PBEsol gives In4PAsBi2 (P-42m) a ΔHf of -0.01 eV/atom.